Computed values

1. gaseous GeI2⁺, doublet, cation of: diiodogermylene: ωB97X-D3(BJ) distance from central Ge to ligand I 2.411 Å, I–Ge–I angle 121 deg
2. fluorinated bixbyite In2O3(111) with 3.4 F/nm², ligand transfer F* + SOCl2 → Cl* + SOFCl, which hands Cl to a top In atom (originally bonded to 3 O and 3 F), 1.78 nm² cell: rev-vdW-DF2//r2SCAN+rVV10 (remark: r2SCAN+rVV10 missed its lab check on barriers; a higher saddle may lie on the way; the barrier may be largely the molecule's release from another site; the product has a lower form) overall activation barrier including product desorption (maximum energy increase from any state to a subsequent one) 1.79 eV
3. hexagonal gallium nitride [#186], mixed threading dislocation, Burgers vector 1/3⟨11-23⟩, line along [0001], glide plane (1-100), lowest core structure found, dipole array with cores 17 Å apart: HSE06 on r2SCAN geometries (remark: this method missed its lab check) E_HOMO − E_VBM(bulk), with bulk Eg = 3.21 eV 0.48 eV, lowest unoccupied level relative to the bulk VBM (bulk band gap 3.21 eV) 2.78 eV
4. bare Cu(100), ordered monolayer of the phosphonic acid C6H7O3P (R-PO(OH)2 → RPO3H* + ½ H2, R = phenyl), 5.26 molecules per nm², 2 per cell: rev-vdW-DF2 (remark: this kind of calculation missed its lab check; a proton has passed between the heads, so the equation gives their average form) SAM thickness (uncoated surface's top atom to molecules' top atom, H atoms excluded) 7.2 Å
5. amorphous multicomponent oxide with In, Ga and Zn cations in a mole ratio of 5:1:6, Zn atom (bonded to 4 O; 3.66 Å from the defect) at interstitial H (charge +1; as a hydroxyl; nearest metals Zn at 2.5 Å, Zn at 2.6 Å, In at 2.6 Å, In at 2.6 Å and In at 2.8 Å): HSE06 on r2SCAN geometries (remark: such values missed their lab check; a learned potential made the glass; the sign means little, as η is near 1) C_Q (e²qQ/h) of ⁶⁷Zn -23.0 MHz
6. Mo (110), bare, reaction OctSH → C8H17S* + H* (by S-H scission; OctSH = 1-octanethiol), 1.54 nm² cell, gas at 10 Pa: transition-state theory on optB88-vdW//r2SCAN+rVV10 (remark: r2SCAN+rVV10 missed its lab check on sticking probabilities; an upper limit; no saddle was found) log₁₀ of the net reaction rate per surface site (s⁻¹) at 150 °C, side reactions ignored 4.3, log₁₀ of the net reaction rate per surface site (s⁻¹) at 250 °C, side reactions ignored 4.3, log₁₀ of the net reaction rate per surface site (s⁻¹) at 350 °C, side reactions ignored 4.2, log₁₀ of the net reaction rate per surface site (s⁻¹) at 450 °C, side reactions ignored 4.2
7. SiF4/CoSi(100) with mixed Co/Si termination: detailed balance with unit sticking on optB88-vdW//rev-vdW-DF2 (remark: the same calculation in rev-vdW-DF2 missed its lab check on binding energies) log10 k_des(200 °C) in s⁻¹ 12.0, log10 k_des(300 °C) in s⁻¹ 12.4, log10 k_des(400 °C) in s⁻¹ 12.6
8. oxygen vacancy (V_O) close to the interface between amorphous SiO2 and amorphous InGaZnO4, 1.6 Å into the amorphous SiO2 from interface 1: r2SCAN meta-GGA (remark: one site in one model; one charge is only metastable; the same calculation in HSE06 missed its lab check) thermodynamic transition level ε(+2/0) relative to the valence band maximum of amorphous InGaZnO4 2.22 eV
9. gas-phase dissociative ionization e⁻ + SiMeBr → SiMe + Br⁺ + 2 e⁻: PBE0-D3(BJ)//ωB97X-D3(BJ) (remark: not checked against measurements) thermodynamic threshold energy at 0 K 15.59 eV
10. bare monoclinic HfO2(-111), ordered monolayer of the thiol C11H22S (R-SH → RS* + H*, R = undec-10-enyl, H* on a surface anion), 2.29 molecules per nm², 1 per cell: rev-vdW-DF2 (remark: this kind of calculation missed its lab check; such changes were mostly too negative) ΔWF upon coating (vacuum-level offset, band bending not included) -0.75 eV
11. organosilicate glass (SiCOH) with one methyl group to each Si (modelled as Si22C22O33H66), reaction Si-O + HF → Si-F + H-O of one molecule with one Si-O bond, at one 1.62 Å bond picked as typical, with the attacked Si bonded to 3 O and 1 C, and the leaving O to 2 Si at an angle of 150° to the bond: transition-state theory on r2SCAN+rVV10 (remark: not checked against measurements; the glass is a bond-switching model; may be several orders of magnitude too high; no tunnelling or back reaction) log10 of the rate constant in s⁻¹ from the pre-reaction complex at 25 °C -10.2, common logarithm of the rate per bond in s⁻¹ at sorption equilibrium with 1 bar of gas at 25 °C -10.3
12. amorphous InGaZnO4 with a low mass density of 5.53 g cm⁻³, interstitial H (charge 0; as H on metal; nearest metals Zn at 1.7 Å, In at 2.4 Å, Zn at 2.7 Å, Zn at 3.0 Å and Zn at 3.8 Å): HSE06 on r2SCAN geometries (remark: not checked against measurements; a learned potential made the glass; the structure isn't a minimum in HSE06; this form is never the stable one in HSE06) rms width of the whole ESR spectrum from In, Ga and H hyperfine coupling 22.4 mT, RMS field spread σB of the whole In, Ga and H EPR hyperfine pattern about its center of gravity (largest single-nucleus contribution excluded) 15.1 mT, participation ratio (PR) of the spin density as a fraction of a roughly 170-atom cell 0.034
13. wurtzite AlN [P63mc], Ga on Al's site next to a vacancy of N, charge +1, atom: Al with 3 N at 1.86 to 1.87 Å, 2.0 Å from the defect: HSE06 ΔSCF on r2SCAN geometries (remark: such values missed their lab check, which had only other elements) Al 2p XPS chemical shift relative to the defect-free host 0.86 eV
14. β-silicon nitride, C substitutional on N (CN), on the N site with 3 Si neighbours at a mean 1.73 Å, net spin 0 μB at charge +1 and 1 μB at charge 0: HSE06 hybrid DFT ΔQ in the one-dimensional configuration coordinate diagram (+1/0) 3.45 amu^½ Å, max. atomic displacement, +1/0 0.63 Å
15. Cu_6 cluster adsorbed on Al(111): r2SCAN+rVV10 (remark: this method missed its lab check; reactions weren't searched for, so a lower one may exist) energy of the surface-bond-breaking configuration relative to the lowest-energy intact configuration 0.36 eV
16. clean Si0.75Ge0.25(001)-2×1, band of the Si-Si stretch of SiH3 bonded to Si (mixed with the motion of the slab's own bonds; one mode per cell) at the reacting site after the step SiH4(g) → SiH3* + H* (at the two atoms of one dimer (bare Si and bare Si)), 2.4 nm² cell: rev-vdW-DF2 (remark: the product may have lower forms) ν̃_harm 450 cm-1
17. cubic silicon [#227], Si-site Ge at the (111) ESF, charge 0, relative to its site in the bulk: r2SCAN (VASP) (remark: not checked against measurements) segregation energy in a cubic-stacked layer 1.2 Å from the fault centre 0.006 eV, segregation energy in a hexagonally stacked layer 2.0 Å from the fault centre -0.014 eV, segregation energy in a hexagonally stacked layer 4.3 Å from the fault centre -0.014 eV, segregation energy in a cubic-stacked layer 5.1 Å from the fault centre 0.004 eV, segregation energy in a cubic-stacked layer 13.8 Å from the fault centre 0.000 eV
18. Gd,Ti-codoped polar orthorhombic (Pca2_1) HfO2 with Gd on 12.5% and Ti on 6.25% of the cation sites and compensating vacancies on 3.12% of the O sites, stress-free, one quasi-random Hf26Gd4Ti2O62 cell, uniform polarization reversal with the polar and spacer layers swapping roles: DFT (PBEsol) (remark: the same calculation in r2SCAN+rVV10 missed its lab check; the polar phase is strongly distorted; real films switch at far lower fields) homogeneous-switching coercive field from the path's steepest slope, forward 16.2 MV/cm, intrinsic Ec from the steepest slope of the path (backward) 2.5 MV/cm
19. bond scission of adsorbed CH3CH that gives CH2CH* and H* on iridium (211): rev-vdW-DF2 (remark: this method missed its lab check) ETS − EIS, with the adsorbed reactant as initial state 0.25 eV
20. reaction Ni(CH3N(CH3)CHCH(CH3)O)(dmap)* → Ni(dmap)* + CH3N(CH3)CHCH(CH3)O* on Si-terminated NiSi2(111), dmap: 1-dimethylamino-2-propoxide: r2SCAN+rVV10//rev-vdW-DF2 (remark: this method puts whole depositions too far uphill) reaction energy relative to isolated adsorbed species, without coadsorbate interactions -1.20 eV
21. the gas-phase dissociative ionization e⁻ + Hf(NHMe)4 → Hf(NHMe)3⁺ + NHMe + 2 e⁻: r2SCAN-D4//ωB97X-D3(BJ) (remark: not checked against measurements) thermodynamic threshold energy at 0 K 9.48 eV
22. Si0.5Ge0.5(100)-(2×1), with one Cl on each dimer atom, surface Ge atom (bonded to Cl, 2 Si and Ge; 2.1 Å below the surface's top heavy atom; one of 2 alike): HSE06 ΔSCF on r2SCAN+rVV10 geometries (remark: one random arrangement of the alloy; a 3p hole stands in for the 3d one) binding energy Eb of the germanium 3d5/2 level with respect to the vacuum level on a scale anchored to one measured peak 35.67 eV, XPS chemical shift of Ge 3d5/2 from the substrate component 0.56 eV
23. gaseous IrS, name: iridium monosulfide: binary-encounter-Bethe (BEB) theory on Hartree-Fock orbitals with an ωB97M-V threshold (remark: not checked against measurements; Hartree-Fock's electronic state may differ from DFT's) kiz (Maxwellian, Te = 2 eV) 5e-16 m³/s, kiz (Maxwellian, Te = 3 eV) 3.4e-15 m³/s, kiz (Maxwellian, Te = 5 eV) 1.9e-14 m³/s, kiz (Maxwellian, Te = 10 eV) 8.2e-14 m³/s
24. cubic diamond (carbon), vacancy (VC), charge +1, spin 1/2, about C2v symmetry, nucleus: C with 3 C at 1.49 Å, 2.72 Å from the atom with the most spin, mean of 2 alike: r2SCAN on HSE06 geometries N↑ − N↓ in the atom's Voronoi cell -0.131 electrons